When the initial uptake of tricarbonyl(trimethylenemethane)ruthenium after the inhibitor bis(dimethylamino)dimethylsilane (100 Pa; a layer with a one-molecule gap in each cell wherever it stays) on clean (0001) face of ruthenium versus the (0001) face of β-Si3N4 carrying 6.0 OH and 6.0 NH groups per square nanometer (precursor partial pressure 10 Pa) is calculated with transition-state theory on optB88-vdW//r2SCAN+rVV10 (no better than guessing on published processes) (remark: r2SCAN+rVV10 missed its lab check on sticking probabilities; first steps on ideal surfaces, not a film's selectivity; the limits are for a further step that takes 1 s or no time; the slab has a lower form; this approach missed its lab check on selectivity; uptake on Ru(0001) may be too high), the lower bound on log₁₀(r_Ru(0001)/r_Si3N4) for hydroxylated Si3N4 at 250 °C is 10.0 and the log₁₀ of uptake rate on Ru(0001) over hydroxylated Si3N4 (upper limit, 250 °C) is 11.3.